DFT results

Co3Ni [Pm-3m, #221], under 8 GPa pressure by DFT-LDA -> density of states within about 0.2 eV of the Fermi level 1.060 states/eV per atom, mean Fermi velocity 2.958 10⁵ m/s, spin polarisation near the Fermi level -71.28 %, largest spin moment on one atom 1.666 μB
4H-germanium, under +1.5% shear between [11-20] and [1-100] by TPSS (remark: doubtful: the k-mesh, or the interpolation on it, may be too coarse) -> reflectance at 589 nm 49.26 %, refractive index at 589 nm 4.818 [expt.: unstrained Ge (diamond, Fd-3m): refractive index = 4 (300 K)]
La4Y4SnGe3C2 [Amm2, #38] by DFT (PBEsol) -> volume 25.7 Å³ per atom
Au3InSb2 [Cmcm, #63], uniaxial [100] strain of -1% by WC -> density of states within about 0.4 eV of the Fermi level 0.378 states/eV per atom
Pb5Sn2Se7 [Immm, #71], Immm chemical order, 29% hetero-pairs by SOGGA11 -> energy relative to the Immm order with 43% unlike pairs 0.836 meV/atom
KBaTa2O6 [Fm-3m, #225] by HSE06 hybrid DFT (remark: doubtful: it includes the strain energy of another functional's geometry) -> formation energy -2.90 eV per atom
In2Al2SeS3 [C2/m, #12], C2/m chemical order, 60% hetero-pairs by DFT (PBEsol) -> formation energy -0.74 eV per atom
Sr2FeNbO6 [C2/m] by MS-PBEl (remark: not the ground state) -> net magnetic moment 0.10 μB per atom